Simulation summary

Within r2SCAN, Hf3Pt4Zn2 (space group C2/m) is found to have a DOS at the Fermi level (SOC included) of 0.50 per eV per atom and a cohesive energy with SOC of 5.53 eV per atom. Within r2SCAN, Fe$_{4}$Rh$_{5}$Au (space group P4/mmm) is found to have a DOS at the Fermi level (SOC included) of 0.48 per eV per atom. Pt8Cu2In (space group C2/m) was studied in r2SCAN, where its DOS at the Fermi level (SOC included) equals 0.76 per eV per atom. Within r2SCAN, Ta$_{5}$Ge$_{3}$B (space group P6$_{3}$/mcm) is found to have a DOS at the Fermi level (SOC included) of 0.43 per eV per atom.